Calculated properties

With WC, we obtain for PdCu4Bi in F-43m, cubic (at the lattice parameters of PdCu4Sb) a density of states N(E) averaged over approximately E_F ± 0.2 eV of 0.382 states/eV per atom.
With PET-OMAD-S (machine-learned potential), we obtain for Cd2ZnS2Te in P3m1, trigonal a G_Hill of 18.26 GPa, a Hill-averaged Young's modulus of 49.17 GPa, an elastic constant C11 of 77.15 GPa, an elastic constant C12 of 38.39 GPa, an elastic constant C13 of 37.66 GPa and an elastic constant C33 of 101.5 GPa.